Simulation summary

hexagonal Au₅Sc (space group P-62m) was studied in PET-OMat-S (machine-learned potential), where its atomic volume equals 18.3 Å³ per atom.
Within r2SCAN+D3(BJ)-ATM, monoclinic ordered Zn₀.₅Cd₀.₅Ga₂O₄ (space group C2/m) is found to have an atomic volume of 10.8 Å³ per atom.
monoclinic ORa₂Rb₂S₂ (space group Cm) was studied in r2SCANh, where its atomic volume equals 38.4 Å³ per atom.
InCdAs2 (space group P2/m) was studied in PBEsol, where its atomic volume equals 23.2 Å³ per atom.